Computed values

Q: What does r2SCAN give for Mo_As[0] (site 1 of 2) in Mo3Rb2As3 [P-6m2, no. 187] (periodic cell with 32 atoms)?
A: The density of states within about 0.4 eV of the Fermi level is 0.418 states/eV per atom.

Task: estimate the LDA result for Sc2IrCo [Fm-3m].
Answer: net moment 0.03 μB per atom

Task: estimate the HSE06 result for NaAgGa2Te4 [I-4] (remark: doubtful: the cell and its end members may not have kept one structure).
Answer: energy of mixing from AgGaTe2 and NaGaTe2 in the I-42d structure 19.93 meV/atom

Task: estimate the r2SCAN+D3(BJ) result for MgCaSb2 [Pmmn, no. 59] (remark: doubtful: it includes the strain energy of another functional's geometry).
Answer: energy of formation -0.80 eV per atom